Simulation summary

(010)-oriented ordered Hf₀.₅Zr₀.₅O₂ surface [Pmmn], slab thickness = 5.4 Å by PBEsol => surface energy 1.82 J/m²
PdTeSe [P3m1], (11-20) surface, 9.7 Å film by PET-OMat-S (machine-learned potential) => surface energy 0.56 J/m²
TiCrH [Amm2], (010) surface, 6.4 Å film by PET-OMat-S (machine-learned potential) => surface energy 1.86 J/m²
(100)-oriented As₂Ga₃P surface [Imm2], slab thickness = 5.9 Å by PBEsol => surface energy 0.80 J/m²
(112̄0)-oriented ordered Zr₀.₅Ti₀.₅Ge surface [R3̄m], slab thickness = 3.8 Å by PBE => surface energy 1.65 J/m²
(100)-oriented ordered W₀.₅Mo₀.₅Si₂ surface [C2/m], slab thickness = 15.8 Å by PBE => surface energy 2.40 J/m²
(112̄0)-oriented rhombohedral Bi surface, slab thickness = 9.0 Å by PBE+D3(BJ) (remark: doubtful: it includes the strain energy of another functional's geometry) => surface energy 0.60 J/m²; vs expt.: Bi (phase not stated): mean surface energy 0.5 J/m² (513 K)
LaNiBN [P4/nmm], (100) surface, 5.6 Å film by PBEsol (remark: doubtful: it includes the strain energy of another functional's geometry) => surface energy 1.94 J/m²